{"compound": "Al₂PAs", "space_group": "P4̄m2, tetragonal", "system": "+1.2% uniaxial strain along [001]", "method": "DFT-HSE06", "computed smallest direct gap [eV]": 2.183}
{"compound": "alpha-PbO2-type GeO₂", "space_group": "Pbcn, orthorhombic", "method": "r2SCAN+D3(BJ)-ATM", "remark": "without LO-TO splitting", "top zone-centre optical mode [cm⁻¹]": 827, "experiment": "GeO2 (rutile, P42/mnm): highest zone-centre phonon = 870 cm⁻¹ (single crystal, B2g, Raman)"}
{"compound": "CaMgGe", "space_group": "F4̄3m, cubic", "method": "r2SCAN+D3(BJ)", "remark": "doubtful: it includes the strain energy of another functional's geometry", "ΔHf [eV atom⁻¹]": -0.58}
{"compound": "V₄GaSnC₂", "space_group": "P6̄m2, hexagonal", "method": "DFT-r2SCAN", "D(E) averaged from about 0.2 eV below to about 0.2 eV above EF [states/eV per atom]": 0.609}